Computed values

We ran DFT-r2SCAN on the AuPtTi$_6$ (100) surface (No. 200) (remark: on the Ti2Au side of (100), next to Ti) and found that its r²SCAN barrier height ΔE‡ for dissociating adsorbed H$_2$ is 0.07 eV and its r2SCAN saddle-point energy for H$_2$ dissociation is -0.36 eV.
When Sc3CrO6 (R-3) is calculated with DFT-r2SCAN (remark: the magnetic order is undecided), the magnetization M is 0.30 μB per atom.
We ran r2SCAN+rVV10 on elpasolite Cs2NaScBr6 (Fm-3m) and found that its magnetization M is 0.00 μB per atom.
When V$_3$Mn$_2$O$_8$ (No. 12) is calculated with DFT-r2SCAN, the compression modulus is 152 GPa.